First-principles data

Cu$_2$O(100) with 5.6 bridging OH/nm² (model of native copper oxide), reaction O-[C4H12NSi]* + Ru(EtCp)2 → O-Ru(EtCp)* + [C4H12NSi]EtCp (Ru(EtCp)2 = bis(ethylcyclopentadienyl)ruthenium) at a full inhibitor layer of bis(dimethylamino)dimethylsilane (bound by SiMe2(NMe2)2 + H* → SiC4H12N* + C2H7N; 1.4 per nm²), 1.43 nm² of surface per supercell / optB88-vdW//r2SCAN+rVV10 (remark: not checked against measurements; from a constrained structure, not a true saddle) / ΔE‡ relative to the separated reactants: 3.43 eV / E$_a$ from the adsorbed state: 4.44 eV
fluorinated α-Al2O3(0001), with 15.3 F per nm², reaction Al* + F* + HBr(g) → AlBr* + HF(g) at a top Al atom (originally bonded to 3 O and 3 F), 1.37 nm² cell / HSE06-D3(BJ)//r2SCAN+rVV10 (remark: not checked against measurements) / ΔE$_{rxn}$ for the ligand-uptake step: 1.17 eV
Sc-doped wurtzite GaN with Sc on 50% of cation sites, (0001) film, ε$_{xx}$ = ε$_{yy}$ = -2%, single SQS cell (Ga$_{24}$Sc$_{24}$N$_{48}$) / r2SCAN+rVV10 (remark: not checked against measurements) / static k value perpendicular to the c-axis at fixed strain: 10.78 / static dielectric constant along c at fixed strain: 13.51
wurtzite AlN with B on 16.7% of the cation sites, (0001) film at +1% biaxial strain, one quasi-random Al40B8N48 cell, uniform polarization reversal through the layered hexagonal structure / DFT (LDA) (remark: not checked against measurements) / polarisation switching barrier: 324.6 meV per formula unit / energy offset of the reversed-polarization state from the starting state, without dopant migration: 1.4 meV per formula unit
charge-compensated Ca-doped tetragonal ZrO$_2$ (P42/nmc) with Ca on 6.25% of cation sites and vacancies on 3.12% of O sites, lattice-matched to the polar phase's (001) plane under -2% biaxial strain, own minimum-energy orientation, cation disorder from a single Zr$_{30}$Ca$_2$O$_{62}$ SQS / r2SCAN+rVV10 / effective CN of Ca: 7.2 / mean interatomic distance from Ca to its bonded neighbors: 2.351 Å / effective CN of Zr: 6.7 / mean interatomic distance from Zr to its bonded neighbors: 2.145 Å / effective CN of O: 3.4 / mean interatomic distance from O to its bonded neighbors: 2.153 Å
clean Cu(111), reaction HfCp(NMe2)3 → Hf(C5H5)(NMe2)2* + NMe2* (HfCp(NMe2)3 = (cyclopentadienyl)tris(dimethylamido)hafnium) at a full inhibitor layer of CF3COOH (bound by CF3COOH → C2O2F3* + ½ H2; 6.1 per nm²), less one molecule per cell,, 1.48 nm² of surface per supercell / rev-vdW-DF2//r2SCAN+rVV10 (remark: not checked against measurements; a surface atom is drawn up, over an unknown barrier; the inhibitors move aside, over an unknown barrier) / reaction energy with the products still adsorbed, referenced to the separated reactants: -0.04 eV
Mo interstitial in a-Ni$_{50}$Zr$_{50}$, optimized from starting points in the largest free-volume pockets, avg. over sites / PBEsol on r2SCAN geometries (remark: the same calculation in r2SCAN missed its lab check; a learned potential made the glass; single hops understate the barrier to diffusion) / lowest single-hop migration barrier: 0.93 eV
a-SiO$_2$ on a-InGaZnO$_4$ (model 2), Si atom (bonded to 4 O at 1.56 to 1.88 Å; 2.9 Å from the defect's centre; 4.9 Å into the amorphous SiO2 from the interface) at an O vacancy (charge +2; 4.4 Å into the amorphous SiO2 from the interface) in a stack / r2SCAN ΔSCF on HSE06 geometries (remark: atoms' shifts narrowly missed their lab check; one small model of the interface; not converged with the cell's size; a final state kept from drawing electrons into an empty level; the frozen core made Si's shifts 12% too large in test molecules) / Si 2p binding energy shift relative to the average inside the defect-free amorphous SiO$_2$: 2.29 eV
the reaction CCHCH2CO* → CCHCHCO* + H* on Ru(0001) / harmonic transition-state theory on RPBE//rev-vdW-DF2 / log10(k$_f$/s⁻¹) at 200 °C: 9.8 / log10(k$_f$/s⁻¹) at 300 °C: 10.3 / log10(k$_f$/s⁻¹) at 400 °C: 10.7 / log10 of the reverse rate constant in s⁻¹ at 300 °C, per site at unit coverages: 6.7
the aqueous conversion of [In(C6H6O7)(H2O)4]⁺ (pentagonal bipyramidal, singlet, ligand bound by 1 alcohol OH and 2 carboxyl O, protonated at carboxyl O and coordinated alcohol O) to [In(C6H6O7)(H2O)6]⁺ (pentagonal bipyramidal, singlet, ligand bound by 1 carboxyl O, protonated at alcohol O and carboxyl O), balanced by liquid water; ligand, in any protonation state: citrate / PBE0-D3(BJ)/SMD//B3LYP-D4 with no outer waters (remark: not checked against measurements) / ΔG° at 25 °C: 11.2 kJ/mol
carbon-doped germanium (Fd-3m) with a substitutional dopant concentration of 3.4×10²⁰ cm⁻³ (0.781 at.%), neutral dopants in a periodic supercell, undoped r2SCAN lattice parameters, without SOC, CBM taken at L / TASK on r2SCAN geometries (remark: not checked against measurements) / doping-induced energy shift of the bottom level of the split CB edge manifold: -0.522 eV / CB-edge spectral weight in the lowest split level: 7 % / dopant-induced shift of the second-lowest CBM sublevel: -0.030 eV / spectral weight of the second-lowest sublevel of the split CBM: 83 %
I⁻ production by DEA to gas-phase WOI$_2$ with WOI as the neutral fragment / r2SCAN-D4//ωB97X-D3(BJ) (remark: not checked against measurements) / 0 K thermochemical threshold energy: 0.41 eV
P42/mnm SnO$_2$ containing 8.6×10²⁰ Hf atoms/cm³ in place of 3.12% of the Sn atoms, periodic neutral impurities, r2SCAN lattice of the undoped host, spin-orbit coupling neglected / TASK on r2SCAN geometries (remark: not checked against measurements) / host-band free-carrier density normalised to the dopant density: 0.00
Pt(111) with 8.4 F per nm² on its terrace, etch step *PtF3 + *F → PtF4(g) (the Pt is an adatom, and takes F from the terrace), 1.07 nm² cell / r2SCAN+rVV10 (remark: not checked against measurements; a higher saddle may lie on the way) / backward barrier from the adsorbed product state: 0.76 eV
4H-SiC(000$\bar{1}$) with bilayer steps and an adsorbed H layer, reaction SiH3(g) + H* → SiH4(g) (abstraction by a radical) at a surface Si atom at a step's edge, slab model with a 2.62 nm² lateral cell / RPBE//r2SCAN+rVV10 (remark: not checked against measurements) / reactant adsorption energy (negative if bound): 0.09 eV / reaction energy after desorption of the gaseous product, relative to the separated reactants: -0.20 eV / reaction energy to the adsorbed product state, referenced to the separated reactants, before desorption: -0.10 eV / desorption energy of the gas-phase product: -0.10 eV
the gas-phase dissociative electron attachment e⁻ + Rh(EtCp)2 → Rh(EtCp)⁻ + EtCp / B2GP-PLYP-D3(BJ)//ωB97X-D3(BJ) (remark: not checked against measurements) / 0 K thermochemical threshold energy: 3.63 eV